Within r²SCAN, the (001) surface of hafnium nickel silicide HfNi2Si3 (space group I4/mmm, #139) (non-spin-polarized) is found to have a surface energy of 1.98 J/m2.

The (011) surface of barium neodymium nickel oxide BaNd2NiO5 (space group Immm, #71) was studied in r2SCAN+U, where its surface energy equals 1.04 J/m2.

Within r²SCAN, the (11-23) surface of Sc3AlO6 (space group R-3) is found to have a surface energy of 1.54 J/m2.

Within r2SCAN+rVV10, the (001) ZnCu2GeTe2S2 surface (space group C2, #5) is found to have a surface energy of 0.54 J/m2.